{"compound": "Si(110) surface with all other sites capped by H", "system": "band of the bend of SiH bonded to three Si (8 modes per cell) at the reacting site after the step GaCl3(g) → GaCl2* + Cl* (at two bonded surface atoms (bare Si and bare Si)), 1.3 nm² cell", "method": "r²SCAN+rVV10", "remark": "the product may have lower forms", "intensity-weighted average harmonic wavenumber [cm^-1]": 627, "harmonic vibrational frequency upon H-to-D isotopic substitution [cm^-1]": 470}